1. V7Co (space group Im-3m), Mo substituting for V (next to 8 V), 1 in 28: r²SCAN density of states N(E) averaged over approximately EF ± 0.4 eV 1.188 states/eV per atom
2. Ti10Ge7 (space group P-31m), Ta_Ti defect (site 2 of 3), 1 in 20: r²SCAN density of states N(E) averaged over approximately EF ± 0.4 eV 0.651 states/eV per atom
3. Ba2YPd3Sb4 (space group C222), Ag substituting for Pd (4-fold site), 1 in 9: r²SCAN density of states N(E) averaged over approximately EF ± 0.4 eV 0.295 states/eV per atom
4. CeRu2P2 (space group I4/mmm), V_Ce^0 defect, 25-atom cell: HSE06 density of states N(E) averaged over approximately EF ± 0.4 eV 0.288 states/eV per atom, spin polarization near EF 0.87 %, total magnetic moment per cell 3.656 μB, largest local spin magnetic moment μ_spin 0.945 μB
5. Pd13Au3 (space group Amm2), Li_Pd defect (site 1 of 7), 1 in 26: HSE06 density of states N(E) averaged over approximately EF ± 0.4 eV 0.923 states/eV per atom
6. Sc5Ru4Rh (space group P4/mmm), Nb_Sc defect (site 2 of 3), 1 in 20: r2SCAN+SOC density of states N(E) averaged over approximately EF ± 0.4 eV 0.660 states/eV per atom
7. MgYCu (space group C2/m), Ag_Mg defect, 1 in 12: r²SCAN density of states N(E) averaged over approximately EF ± 0.4 eV 0.664 states/eV per atom
8. shandite Co3Sn2S2, V_S^0 defect, 28-atom cell: WC density of states N(E) averaged over approximately EF ± 0.4 eV 0.693 states/eV per atom, spin polarization near EF 0.10 %, total magnetic moment per cell 3.92 μB, largest local spin magnetic moment μ_spin 0.776 μB
9. MgCr5Se8 (space group I-4m2), vanadium at the Cr position (4-fold site), 1 in 10: SOGGA (remark: doubtful: the average over energy may be far from the value at the Fermi level itself, and can even change the other way) density of states N(E) averaged over approximately EF ± 0.4 eV 0.319 states/eV per atom, spin polarization near EF 93.50 %
10. YbNi2P2 (space group Fmmm): HISS density of states N(E) averaged over approximately EF ± 0.4 eV 0.295 states/eV per atom
11. TiTaAl4 (space group I-4m2), V_Al^0 defect (next to 8 Al and 4 Ta), 24-atom cell: r2SCAN+D3(BJ) density of states N(E) averaged over approximately EF ± 0.4 eV 0.437 states/eV per atom
12. La4Rh3 (space group I-43d), La_Rh^0 defect, 28-atom cell: HSE06 density of states N(E) averaged over approximately EF ± 0.4 eV 0.588 states/eV per atom
13. ScTiCu4GaAl (space group P4/mmm), Zn substituting for Cu, 1 in 16: SOGGA density of states N(E) averaged over approximately EF ± 0.4 eV 0.324 states/eV per atom
14. perovskite Ti3AlC: HISS density of states N(E) averaged over approximately EF ± 0.4 eV 0.458 states/eV per atom
15. W3RhB3 (space group Cmcm), S_B defect (next to 2 B), 1 in 18: HSE12s density of states N(E) averaged over approximately EF ± 0.4 eV 0.292 states/eV per atom
16. Ti2Ni-type Hf2Rh, Hf_Rh^0 defect, 24-atom cell: HSE06 density of states N(E) averaged over approximately EF ± 0.4 eV 0.614 states/eV per atom